Ir(Me-amd)(CO)₂ + H → Ir(CH₃NC(CH₂)NCH₃)(CO)₂ + H₂ in the gas phase, Me-amd: N,N'-dimethylacetamidinate | ωB97X-D3(BJ) | net atomic charge of Ir in the first product by Hirshfeld partitioning: 0.07 e | distance between the two newly bonded H atoms in the second product: 0.76 Å | H–H Mayer bond order (newly formed bond, second product): 1.00